First-principles data

When Pnma Rh2Si(010) under a thin melt-quenched Al2O3 layer (layer of 50 atoms per nm², mean of 2 samples, 80 Å² surface cell) is calculated with r²SCAN (remark: a learned potential made the layer), the mean Rh-Al bond length at the interface with the substrate, added-atom bonds only is 2.69 Å, the mean Rh-O bond length at the interface with the substrate, added-atom bonds only is 2.31 Å, the mean Si-Al bond length at the interface with the substrate, added-atom bonds only is 2.73 Å and the mean Si-O bond length at the interface with the substrate, added-atom bonds only is 1.73 Å.